Calculated properties

Within r²SCAN, a calcium-on-lanthanum substitution (Ca_La) in LaVNiP2 (I-4m2) (1 in 5) is found to have a density of states within about 0.4 eV of the Fermi level of 0.424 states/eV per atom, a spin polarisation near the Fermi level of 36.36 %, a net spin moment of the cell of 8.896 μB and a largest spin moment on one atom of 1.482 μB.
Within r²SCAN+SOC, a tin-on-germanium substitution (Sn_Ge) in BaInGa2Ge (C2) (1 in 5) is found to have a density of states within about 0.4 eV of the Fermi level of 0.314 states/eV per atom.
Within r²SCAN, a film, in (100) orientation, of Ba2In3Bi2 (about 12 Å thick (on the ordered crystal's own axes)) is found to have a density of states within about 0.2 eV of the Fermi level of 0.494 states/eV per atom.
Hf3Zr6N(110) (Cmc21) (8.3 Å film) was studied in HSE, where its work function equals 3.6 eV.
Within r²SCAN, a silver-on-palladium substitution (Ag_Pd) in HfPdCu (P4/nmm) (1 in 8) is found to have a substitution energy of 1.4 eV.
Within HSE, InGa3PSb3(010) (P1) (8.5 Å film) is found to have an ionization potential of 5.1 eV.
A sheet of NbFeSe2 (P21/c) (1 layer) was studied in r²SCAN, where its density of states within about 0.2 eV of the Fermi level equals 0.252 states/eV per atom, its spin polarisation near the Fermi level equals 0.34 % and its largest spin moment on one atom equals 2.581 μB.
Within HSE, a neutral Ag vacancy in Mg3AgIn (Pm-3m) (30-atom cell, from the pure elements) (remark: doubtful: it includes the strain energy of another functional's geometry) is found to have a formation energy of 0.7 eV.